compound & symmetry & theory & bulk elastic modulus [GPa] \\
\hline
Ca3Ga2Te2O12 & I41/acd & r²SCAN & 97 \\
ZrTiC2 & R-3m & r²SCAN & 242 \\
CeNiCu & Pnma & PBEsol & 105 \\
Co2Ge3 & P-3m1 & r²SCAN & 152 \\
Ba5Hf3C2O10 & Pmma & r²SCAN & 94 \\
Mg2ScO2(BO3) & P2/m & r²SCAN & 159 \\
Cs2K2Mg3F10 & I4/mmm & r2SCAN+rVV10 & 66 \\
SrTh5Sb3 & Pm & r2SCAN+rVV10 & 68 \\